Bi₄O₃(BO₃)₂ (P2₁/c, no. 14) by r²SCAN0 => calculated least direct gap 5.08 eV [lab value: band gap 3.02 eV]
BaV₂O₆·H₂O (P2₁2₁2₁, no. 19) by PBE0 => calculated least direct gap 5.73 eV
LaCuOTe (P4/nmm) by PBE0 => calculated least direct gap 2.95 eV [lab value: band gap 2.3 eV (ZrCuSiAs type, direct)]
K3Ta2AsS11 (Cc) by revTPSS => calculated least direct gap 2.06 eV [lab value: optical gap 2.21 eV (powder, electronic absorption spectroscopy)]